First-principles data

HSE06 gives Ge$_{4}$Li$_{4}$Lu$_{3}$Pt$_{4}$Y [No. 215] an energy of mixing ΔE$_{mix}$ (reference states: LiLuPtGe and LiYPtGe, both in space group F$\bar{4}$3m) of 0.13 meV/atom.